DFT results

Task: estimate the optB88-vdW result for the (010) surface of Sr2Ag2Ga (C2/c) (12.1 Å film).
Answer: E_vac − EF 2.1 eV

Task: estimate the HSE06 result for Ge(Li)[0] in Li2PbGeSe4 (I-42m) (simulation box of 32 atoms).
Answer: computed maximum gap around the Fermi energy 1.746 eV and computed energy separation between the highest filled and lowest empty states 0.000 eV

Q: What does PBEsol give for Al(La)[0] in LaMnAl3 (Pm-3m) (vs. pure elements, 40 atoms/cell)?
A: The defect formation energy is 3.4 eV.

Q: What does HSE06 give for a (11-20)-oriented surface of KCd2Zn2As3 (R-3m) (4.2 Å slab)?
A: The ionisation energy is 4.4 eV.

Q: What does PBEsol give for V(Ti)[0] (site 3 of 3) in SrTi2O5 (C2) (simulation box of 48 atoms)?
A: The computed energy separation between the highest filled and lowest empty states is 0.070 eV.

Task: estimate the r2SCAN result for the (10-11) surface of Ag5Cu4 (P-3m1) (9.5 Å film).
Answer: E_vac − EF 4.3 eV

Task: estimate the r2SCAN result for Pb(Sb) in LaNiSb (P63/mmc) (on 1 of 8 sublattice sites).
Answer: cell parameter a 4.422 Å, cell length c 8.488 Å, average distance from the impurity site to the 3 nearest atoms 2.616 Å and volumetric strain based on volume per atom 0.560 %

Q: What does optB88-vdW give for AuCu (P-3m1) (remark: doubtful)?
A: The electronic density of states near the Fermi level (within about 0.4 eV) is 0.317 states/eV per atom.

Q: What does HSE06+D3(BJ) give for I substituting for Se (next to 3 Sn) in TaSn3S4Se4 (P2/m) (1 in 8)?
A: The substitution energy is 0.2 eV.

Q: What does r2SCAN+rVV10 give for vanadium substituting for Ta (site 2 of 2) in HfZrTa2Se8 (Cm) (on 1 of 4 sublattice sites) (remark: doubtful)?
A: The electronic density of states near the Fermi level (within about 0.4 eV) is 0.322 states/eV per atom, the spin polarization near the Fermi level is 25.05 %, the total spin magnetic moment of the cell is 2.218 μ_B and the largest local spin magnetic moment μ_spin is 1.946 μ_B.

Q: What does LDA give for a (10-10)-oriented surface of β-strontium carbodiimide (R-3m) (6.8 Å slab)?
A: The ionisation energy is 5.3 eV.

Q: What does HSE06 give for a neutral Ga-on-Co antisite in BaCoGa4 (Pmma) (24-atom cell, from the pure elements) (remark: doubtful: it includes the strain energy of another functional's geometry)?
A: The defect formation energy is 0.1 eV.

Task: estimate the r2SCAN result for Co2PdNi (I-4m2).
Answer: computed Eg 0.0 eV

Task: estimate the PBEsol result for TiNbCo2Cu (Pmc21).
Answer: computed Eg 0.0 eV

Task: estimate the PBEsol result for H(i)[0] in Rh2PdZn3 (P4/mmm) (simulation box of 24 atoms).
Answer: electronic density of states near the Fermi level (within about 0.4 eV) 0.404 states/eV per atom

Q: What does vdW-DF3-opt1 give for BaAu (Pnma)?
A: The electronic density of states near the Fermi level (within about 0.4 eV) is 0.650 states/eV per atom.

Q: What does r2SCAN give for a (0 0 1)-oriented surface of YNi4P2 (P42/mnm) (5.3 Å slab)?
A: The nearest-neighbor distance averaged over all atoms is 2.294 Å, the height difference between the highest and lowest nuclei in the film is 3.800 Å and the minimum interatomic distance is 2.194 Å.

Task: estimate the r2SCAN-L result for CaIr2Al9 (P6/mmm).
Answer: electronic density of states near the Fermi level (within about 0.4 eV) 0.178 states/eV per atom

Task: estimate the r2SCAN result for a (0 1 0)-oriented surface of Sc2MnFeCGe2 (Cm) (9.2 Å slab).
Answer: magnetization M 0.6 Bohr magnetons per atom

Q: What does r2SCAN+D3(BJ) give for Hf3Pt2Se10 (C2/m)?
A: The reciprocal of the direction-averaged inverse hole effective mass is 0.595 m_0.

Q: What does HSE06 give for HgMg2S2Se (Cm)?
A: The reciprocal of the direction-averaged inverse hole effective mass is 0.381 m_0.

Task: estimate the r2SCAN result for V(O)[0] in BaOsBiO6 (P312) (simulation box of 27 atoms) (remark: doubtful).
Answer: largest local spin magnetic moment μ_spin 1.364 μ_B

Q: What does r2SCAN give for HfAuN (Pmmn)?
A: The average volume per atom is 16 Å^3/atom.

Task: estimate the r2SCAN result for a (1 0 0)-oriented surface of AlB2P2As (I-4m2) (5.2 Å slab).
Answer: nearest-neighbor distance averaged over all atoms 2.058 Å and minimum interatomic distance 1.923 Å